Computed values

| Crystal | Space group | Case | Theory | Remark | Result |
|---|---|---|---|---|---|
| the gas-phase reaction CH3CH(CH3)OH → CH3CHCH2 + H2O | - | - | r2SCAN-D4//PBE0-D3(BJ) | the same calculation in ωB97M-V missed its lab check on main-group barriers | one-step enthalpy of activation, 298 K 245.3 kJ/mol |
| complexation equilibrium [Mg(H$_2$O)$_6$]²⁺ + C$_4$H$_4$O$_6$²⁻ ⇌ [Mg(C$_4$H$_4$O$_6$)(H$_2$O)$_5$] + H$_2$O in water | - | ligand, in any protonation state: L-tartrate | ωB97M-V/SMD//B3LYP-D4 with no outer waters | this method missed its lab check; the method's mean absolute error on like measurements is 8.1 log units | log K for binding at 25 °C 7.2; standard reaction Gibbs energy at 25 °C -41.3 kJ/mol |
| AlH2(MeCp) adsorbed on Al/Sc-terminated Al3Sc(111) | - | - | r2SCAN+rVV10//rev-vdW-DF2 | the same calculation in rev-vdW-DF2 missed its lab check; some starts fell apart, so it may be short-lived | adsorption energy (negative values indicate binding) -1.96 eV; ΔE$_f$ (vs. Al(s), CH$_4$(g), H$_2$(g)) 5.99 eV |
| β-silicon nitride | - | pair made of H in an interstitial position and a Si-on-N antisite defect, charge 0, on the N site with 3 Si at 1.73 to 1.74 Å, atom: N with 3 Si at 1.71 to 1.76 Å, 2.8 Å from the defect | r2SCAN ΔSCF | such values missed their lab check | ΔE$_B$(N 1s) relative to the same site in the perfect lattice -0.28 eV; N 1s core-level binding energy shift relative to the average over N sites in the perfect crystal -0.18 eV; initial-state term of ΔE$_B$(N 1s) (defective minus perfect crystal, same site) -0.17 eV; final-state contribution to the N 1s core-level shift relative to the same site in the perfect crystal -0.11 eV |
| dissociation of CHF$_2$Cl into CHFCl and F in the gas phase | - | - | r2SCAN-D4//ωB97X-D3(BJ) | not checked against measurements | bond dissociation energy (BDE) at 0 K 4.90 eV |
| C* adlayer on C54-TiSi$_2$(131) (Si/Ti termination, a < b < c) | - | surface cell area 1.11 nm² | RPBE//rev-vdW-DF2 | not checked against measurements; the surface itself rearranges; may be far too high, as forms that rebuild the surface were set aside | integral formation energy per adsorbate at 10.0 nm⁻², CH$_4$(g)/H$_2$(g) references 2.30 eV |
| NbSi2 | P6222 | free-standing 0.84 nm diameter [2-1-10] nanowire, 18 atoms per repeat, as Nb6Si12 | PBEsol on rescaled r2SCAN geometries | not checked against measurements; partly reconstructed from the ideal cut | energy per atom relative to the bulk crystal at 0 K 0.971 eV/atom; energy relative to bulk, normalised to the nominal surface area (T = 0 K) 2.24 J/m² |
| aqueous-phase hydrolysis of the W-O linkage by water in the WO$_2$(OH)-OWO$_2$OH cluster representing WO$_3$ | - | model with 3 extra explicit waters, bond hydrolysis in pure water | LC-ωPBE-D3(BJ)/SMD//B3LYP-D4 | this method missed its lab check; the change with temperature is unreliable; the metal has fewer neighbors than in many solids, so may react far more easily than its film; the metal may hold too few waters; ωB97M-V's barriers on metals are below measured ones; forms with a further bridge, which can be much lower, were left out | decadic logarithm of the Eyring–Polanyi rate per bond in s⁻¹ at 80 °C in neat water 5.2; decadic logarithm of the Eyring–Polanyi rate per bond in s⁻¹ at 160 °C in neat water 6.5 |
| a-InGaZnO (In:Ga:Zn = 1:2:1) | - | Ga atom (bonded to 4 O; 2.89 Å from the defect) at an O vacancy holding one H (charge -1; as H on metal; the missing O was bonded to 3 In and 1 Ga; nearest metals Ga at 2.3 Å, In at 2.3 Å, In at 2.4 Å, In at 2.5 Å and Zn at 3.1 Å) | r2SCAN | such values missed their lab check; a learned potential made the glass; it may ionize in a larger cell; metals trap two of the electrons, and in HSE06 such forms are almost never as stable as charge +1; includes a lasting rearrangement of the glass | ⁷¹Ga quadrupole coupling constant (C_Q) -15.9 MHz; EFG asymmetry parameter η 0.43 |
| a free-standing (100) film of 6 cation layers cut from polar orthorhombic (Pca21) HfO2 | - | polar axis c, with 1 × (O replaced by NH) on each face per 25 Å² cell | r2SCAN+rVV10 | not checked against measurements | cation layer 1–2 spacing change vs. bulk (layer 1 at surface, avg. of both sides) 0.3 %; cation layer 2–3 spacing change vs. bulk (layer 1 at surface, avg. of both sides) 0.7 %; cation layer 3–4 spacing change vs. bulk (layer 1 at surface, avg. of both sides) 0.5 % |
| the Σ13 (320)[001] symmetric tilt grain boundary in β-Sn | - | - | RPBE | the same calculation in r2SCAN missed its lab check; may depend on the cell's size | grain-boundary energy, γ$_{GB}$ 0.166 J/m² |
| MoO$_2$Cl$_2$* → MoOCl$_2$* + O* on the Mo/N-terminated β-Mo$_2$N(001) surface | - | - | RPBE//rev-vdW-DF2 | this method puts whole depositions too far uphill | surface reaction energy ΔE, each adsorbate in its own cell 1.20 eV |
| CCCC adsorbed on the Al-terminated Al$_3$Ta(110) surface | - | - | RPBE//rev-vdW-DF2 | the same calculation in rev-vdW-DF2 missed its lab check | E$_{form}$ using CH$_4$ gas and H$_2$ gas as references 8.93 eV |
| ruthenium (Ru) | P6$_3$/mmc, #194 | decohesion at a (0001) layer of titanium atoms substituting for ruthenium, titanium sheet concentration 3.95/nm², equivalent to 1 in every 4 primitive planar cells, neutral supercell, to be split at an interlayer distance of 2.13 Å, Ti in the still intact crystal | r2SCAN | - | net Bader charge of titanium 1.44 e; nearest Ti–Ru separation 2.681 Å; expansion perpendicular to the sheet 0.01 Å |
| (100)-(2×1) Si$_{0.5}$Ge$_{0.5}$ with one Cl on each dimer atom | - | etch step Cl2(g) → Cl (held as an anion, near the surface but with no covalent bond to it) + Cl (on the site's own Si and its neighbour Ge), with the surface's Si-Ge parted (the first reaction of Cl2 near the Si-Si back bond of (*Ge)(*GeCl)(*Si)SiCl), 1.22 nm² surface cell | transition-state theory on RPBE//r2SCAN+rVV10 | r2SCAN+rVV10 missed its lab check on barriers; another bond may react more easily; one random arrangement of the alloy | log10 of the reaction rate per free site (s⁻¹) from the gas at 1 Torr and 25 °C -17.1; log10 of the reaction rate per free site (s⁻¹) from the gas at 1 Torr and 250 °C -8.7; log10 of the reaction rate per free site (s⁻¹) from the gas at 1 Torr and 600 °C -4.1 |
| the gas-phase ion-pair formation e⁻ + GaCl(NMe2) → Ga(NMe2)⁺ + Cl⁻ + e⁻ | - | - | r2SCAN-D4//ωB97X-D3(BJ) | not checked against measurements | thermodynamic energy threshold E$_{thr}$ at 0 K 6.42 eV |